Calculated properties

r²SCAN+rVV10 predicts that the reaction GeH2(g) → GeH2* (addition to dangling bonds; the Ge atom bridges the two sites) at neighbouring atoms of two dimers in one row (bare Si and bare Si) on clean Si(001)-(2×1) surface (A = 2.36 nm² per surface cell) (remark: a state with two lone dangling bonds may have a lower, spin-polarized form) has a length of the new Ge-Si bond in the product (shorter of two) of 2.46 Å and a length of the new Ge-Si bond in the product (longer of two) of 2.47 Å.